DFT results

1. In2GaP3 (P2_1), neutral interstitial P, 24-atom supercell, elemental reference states: PBEsol formation energy 2.89 eV
2. Y5Sc4In4 (I4/m), (101) surface, 13.2 Å film: LDA work function 3.35 eV
3. ScInAl (P-6m2): PET-OMat-S (machine-learned potential) volume 20.7 Å³/atom
4. CaF2 (Fm-3m): LDA computed widest gap near the Fermi level 6.879 eV, computed gap between filled and empty levels 6.879 eV [measured: band gap 11.8 eV]
5. CsScMnBr6 (P312), Cl substituting for Br, 16.7% Cl: rSCAN net spin moment of the cell 5 μB, largest spin moment on one atom 4.486 μB
6. NiWO4 (C2/m), Sb-on-Ni substitution (site 2 of 2), 1/4 substitution: TASK net spin moment of the cell 5.001 μB, largest spin moment on one atom 1.588 μB
7. Sr2NF(001) slab (Fd-3m), film 10.6 angstroms in thickness: vdW-DF2 ionization potential 3.02 eV
8. wurtzite-stannite Cu2CdSiS4, Cr-on-Cd substitution, 1/4 substitution: r2SCAN net spin moment of the cell 4 μB, largest spin moment on one atom 3.536 μB
9. MgCd3HgSeTe4 (P1): TASK hole mass (harmonic mean over directions) 0.325 m_e
10. chalcopyrite-type ZnSiP2: PBEsol lattice constant a 5.356 Å, lattice constant c 10.45 Å, density 3.445 g/cm³, mean distance to the nearest neighbour 2.278 Å, mean distance from P to its 4 nearest neighbours 2.301 Å [measured: a = 5.398 Å (chalcopyrite, X-ray diffraction), density 3.39 g/cm³ (X-ray)]
11. Pd2AuCu4 (Cmcm): r2SCAN (remark: doubtful: the cell and its end members may not have kept one structure) energy of mixing from Au3Cu4 and Pd3Cu4 in the I4/mmm structure -31.20 meV/atom
12. rhombohedral Bi: AM05 (remark: doubtful) density of states within about 0.4 eV of the Fermi level 0.196 states/eV per atom
13. rhombohedral BiFeO3 (R3c), Pt substituting for Bi, 1 in 8: HSE06 (remark: doubtful) computed widest gap near the Fermi level 1.365 eV, computed gap between filled and empty levels 1.104 eV, net spin moment of the cell 1 μB, largest spin moment on one atom 4.127 μB
14. ScFeSi, (100) thin film, around 10 Å in thickness, indices relative to the ordered structure's axes, outermost Fe exchanged for Ni: SOGGA magnetic moment 0.08 μB/atom
15. CaB2S4 (Cc), neutral B vacancy defect (3-fold site), 42-atom supercell, elemental reference states: HSE06 formation energy 2.58 eV
16. PtAg3 (Pm-3m), Zn-on-Pt substitution, 1/8 substitution: PET-OMat-S (machine-learned potential) substitution energy -0.23 eV
17. ordered Ga0.5Al0.5As(11-20) slab (P-3m1), film 11.2 angstroms in thickness: r²SCAN+rVV10+SOC work function 5.64 eV
18. ordered LiCl0.5Br0.5 (P-4m2), neutral Cl vacancy defect, simulation box of 32 atoms: PBEsol+D3(BJ) net spin moment of the cell 1 μB, largest spin moment on one atom 0.211 μB
19. Ga2Al6As5Sb3 (Cm), neutral Sb vacancy defect (site 1 of 3), simulation box of 48 atoms: r2SCAN mean outward shift of the defect site's first shell of neighbours -0.355 Å, largest shift of a host atom 0.491 Å
20. BaIrGa6 (P4/mmm), neutral Ga vacancy defect (next to 5 Ga), simulation box of 32 atoms: vdW-DF-C09 density of states within about 0.4 eV of the Fermi level 0.442 states/eV per atom
21. Cd3O2Cl2(001) slab (P2_1/c), film 8.9 angstroms in thickness: HSE06 computed band gap 3.10 eV
22. ZrPt2Se4Te2 (Cm), 2D sheet, thickness 1 layer: LDA (remark: doubtful) electron affinity 4.92 eV
23. Rh2Co3Ru (P-1): PBEsol bulk modulus 260 GPa
24. SrCaPtLi (Cm): r2SCAN density 4.529 g/cm³, mean distance to the nearest neighbour 2.807 Å, lattice constant a 7.505 Å, lattice constant b 12.95 Å, lattice constant c 7.860 Å, β of the conventional cell 108.2 °